First-principles data

| Compound | Space group | Method | Result |
|---|---|---|---|
| triclinic C₈H₇CoNO₅ | P1̄ | r2SCAN+rVV10 | elastic constant (C24) 2.2 GPa; elastic constant (C25) 3.6 GPa; elastic constant (C26) 9.3 GPa; elastic constant (C34) 34.2 GPa; elastic constant (C35) -6.4 GPa; elastic constant (C36) 0.7 GPa |
| Tm3InN | Pm-3m | r2SCAN | elastic constant (C11) 209 GPa; elastic constant (C12) 47.5 GPa; elastic constant (C44) 75.3 GPa |